Computed values

| compound | system | method | remark | result |
|---|---|---|---|---|
| the aqueous cleavage of the Si-C bond of Si(OH)3-CH2F (a cluster model of a low-k film, as made or after a plasma) by OH⁻ | 3 further explicit waters, etchant at 1 mol/L, associative path | LC-ωPBE-D3(BJ)/SMD//B3LYP-D4 | this method missed its lab check; the change with temperature is unreliable | decadic logarithm of the Eyring–Polanyi rate per bond in s⁻¹ at 80 °C with etchant at 1 mol dm⁻³ -4.6 |
| Al-N bond breaking by H₃PO₄(aq) in AlN modeled as an Al(OH)F(H₂O)-NHAl(OH)₂(H₂O) cluster | extra explicit waters: 3, etchant: 1 M, path: new group binds to the metal first | r²SCAN-D4/SMD//B3LYP-D4 | this method missed its lab check; the change with temperature is unreliable; rough, as its top isn't a saddle; the metal has fewer neighbors than in many solids, so may react far more easily than its film; the metal may hold too few waters; ωB97M-V's barriers on metals are below measured ones; forms with a further bridge, which can be much lower, were left out | decadic logarithm of the Eyring–Polanyi rate per bond in s⁻¹ at 80 °C with etchant at 1 mol dm⁻³ 4.0; decadic logarithm of the Eyring–Polanyi rate per bond in s⁻¹ at 160 °C with etchant at 1 mol dm⁻³ 5.9 |
| SiF₃-CH₂Cl cluster (modelling a low-k film, as deposited or after a plasma) undergoing Si-C bond cleavage by F⁻ in water | associative attack at 1 molar etchant, with 3 more water molecules included explicitly | LC-ωPBE-D3(BJ)/SMD//B3LYP-D4 | this method missed its lab check; the change with temperature is unreliable | decadic logarithm of the Eyring–Polanyi rate per bond in s⁻¹ at 80 °C with etchant at 1 mol dm⁻³ -4.7 |
| aqueous cleavage of the Si-O bond of Si(CH3)(OH)2-OSiH3 (a cluster model of a low-k organosilicate) by water (helped by acetic acid) | associative attack at 1 molar etchant, with 3 more water molecules included explicitly | r²SCAN-D4/SMD//B3LYP-D4 | this method missed its lab check; the change with temperature is unreliable | decadic logarithm of the Eyring–Polanyi rate per bond in s⁻¹ at 80 °C with etchant at 1 mol dm⁻³ -0.6 |
| aqueous-phase scission of the germanium–silicon bond in Ge(SiH₃)(OH)F-SiH₃ (a molecular model for SiGe) by the OH⁻ ion | associative attack at 1 molar etchant, with 3 more water molecules included explicitly | PBE0-D3(BJ)/SMD//B3LYP-D4 | this method missed its lab check; the change with temperature is unreliable; ωB97M-V's barriers for Ge and SiGe are far above those from measured etch rates | decadic logarithm of the Eyring–Polanyi rate per bond in s⁻¹ at 80 °C with etchant at 1 mol dm⁻³ 0.7 |
| aqueous reaction of the HF₂⁻ ion with Y(OH)₂(H₂O)–OSi(OH)₃ (a molecular model of yttrium silicate) to cleave the Y–O linkage | extra explicit waters: 3, etchant: 1 M, path: new group binds to the metal first | r²SCAN-D4/SMD//B3LYP-D4 | this method missed its lab check; the change with temperature is unreliable; the metal has fewer neighbors than in many solids, so may react far more easily than its film; the metal may hold too few waters; ωB97M-V's barriers on metals are below measured ones; forms with a further bridge, which can be much lower, were left out | decadic logarithm of the Eyring–Polanyi rate per bond in s⁻¹ at 80 °C with etchant at 1 mol dm⁻³ 8.5 |
| Ge–Ge bond cleavage in GeH₂(OH)-GeH₃ (Ge cluster model) by H2O, assisted by NH₃, in aqueous solution | associative attack at 1 molar etchant, with 3 more water molecules included explicitly | r²SCAN-D4/SMD//B3LYP-D4 | this method missed its lab check; the change with temperature is unreliable; ωB97M-V's barriers for Ge and SiGe are far above those from measured etch rates | decadic logarithm of the Eyring–Polanyi rate per bond in s⁻¹ at 80 °C with etchant at 1 mol dm⁻³ -3.3 |
| Si-C bond scission in Si(OSiH₃)₂(OH)-CH₃ (low-k SiCOH cluster model) by aqueous F⁻ in the presence of NH₄⁺ | direct mechanism with no adduct intermediate, 3 additional explicit waters, preformed etchant complex at 1 mol/L | ωB97M-V/C-PCM//B3LYP-D4 | this method missed its lab check; the change with temperature is unreliable | log10 of the per-bond transition state theory rate in s⁻¹ at 80 °C with 1 M preformed etchant complex -15.5 |
| the aqueous cleavage of the Si-H bond of Si-H on the dimer of a nine-atom cage cut from Si(100) and capped with H (a cluster model of silicon) by OH⁻ with N(CH3)4⁺ | 3 further explicit waters, etchant at 1 mol/L, its parts already together, associative path | r²SCAN-D4/SMD//B3LYP-D4 | this method missed its lab check; the change with temperature is unreliable | log10 of the per-bond transition state theory rate in s⁻¹ at 80 °C with 1 M preformed etchant complex 3.5 |
| oxidation of the Si-Si bond in the SiH₃-SiH₃ cluster (a model for silicon) by Cl₂ in aqueous medium | +3 explicit H2O, 1 M etchant, 1-step oxidation | r²SCAN-D4/SMD//B3LYP-D4 | this method missed its lab check; the change with temperature is unreliable | decadic logarithm of the Eyring–Polanyi rate per bond in s⁻¹ at 80 °C with etchant at 1 mol dm⁻³ 0.1 |
| oxidation of the Si-Si bond in the SiH₃-SiH₃ cluster (a model for silicon) by H₂O₂ in aqueous medium | stepwise oxidation mechanism, 4 additional explicit waters, etchant concentration 1 mol/L | DLPNO-CCSD(T)/CBS//B3LYP-D4 plus ωB97M-V/SMD solvation | this method missed its lab check; the change with temperature is unreliable | decadic logarithm of the Eyring–Polanyi rate per bond in s⁻¹ at 80 °C with etchant at 1 mol dm⁻³ -7.5 |
| aqueous cleavage of the Si-O bond of Si(CH3)2-O in the ring Si(CH3)2O(SiH2O) (a cluster model of a low-k organosilicate) by HF with H3O⁺ | 1 M pre-complexed etchant, +3 explicit H2O, associative route | PBE0-D3(BJ)/SMD//B3LYP-D4 | this method missed its lab check; the change with temperature is unreliable | log10 of the per-bond transition state theory rate in s⁻¹ at 80 °C with 1 M preformed etchant complex 5.2 |